{"formula": "orthorhombic PbZrO3 (001) on a rocksaline MgMoN2 (10-12) substrate", "xc": "r²SCAN+rVV10 with HSE06 band edges", "valence band discontinuity ΔEv (positive if higher in the film) [eV]": -2.27, "conduction band discontinuity ΔEc (positive if higher in the film) [eV]": -0.01}
{"formula": "a-Si0.8Al0.2O0.76N0.76/GaN", "xc": "r²SCAN with hybrid band edges", "remark": "a learned potential made the glass; this method failed a lab check: barrier for electrons", "electron injection barrier [eV]": 2.784}
{"formula": "bilayer with MoxW1−xS2 (x = 0.5) on top of WTe2", "xc": "HSE06 with r²SCAN's spin-orbit shift", "theoretical band gap of the bottom layer [eV]": 1.139, "theoretical band gap of the top layer [eV]": 2.051}
{"formula": "Si_Ge substitutional impurity at the NiGe(101)∥Ge(111) interface", "case": "1.79×10¹⁴ atoms/cm²", "xc": "r2SCAN", "remark": "an idealized interface; this method failed its lab check", "energy change on moving the impurity from the main interface site to a substitutional site in the germanium interior [eV]": 0.29, "relative energy ΔE (Ge site, Ge atomic layer 6, main interface site = 0) [eV]": 0.28, "energy for Ge-site substitution in the third atomic layer of Ge with respect to the main interfacial site [eV]": 0.26, "relative energy when substituting for Ge in the first Ge atomic layer (main interface site = 0) [eV]": 0.28, "E(Ge site, 1st atomic layer of NiGe) − E(main interface site) [eV]": 0.23, "energy at the Ge site in the second atomic layer of NiGe relative to the main interface site [eV]": 0.00}
{"formula": "trigonal SiO2 (01-11) deposited on orthorhombic ScAlN2 (110) [wurtzite (10-10)]", "xc": "r²SCAN+rVV10", "interface separation energy [J m-2]": 2.00, "minimum interfacial distance [Å]": 1.70, "interface dipole [eV]": 0.72}
{"formula": "cubic HoTe (100) deposited on fcc Rh (100)", "xc": "r²SCAN+rVV10", "interface separation energy [J m-2]": 3.06, "minimum interfacial distance [Å]": 2.55, "contact potential [eV]": -1.74}
{"formula": "rhombohedral BaGeF6 (11-20) deposited on tetragonal AlInP2 (100) [zincblende (110)]", "xc": "r²SCAN+rVV10", "interface separation energy [J m-2]": 0.22, "minimum interfacial distance [Å]": 2.60, "interface dipole [eV]": -0.20}
{"formula": "Ge_Si substitutional impurity at the Sc3Si5(11-20)∥Si(001) interface", "case": "1.12×10¹⁴ atoms/cm²", "xc": "HSE06", "remark": "an idealized interface; the same calculation in r2SCAN failed its lab check", "n-type Schottky barrier ΦBn [eV]": 0.16, "p-type Schottky barrier height [eV]": 0.99}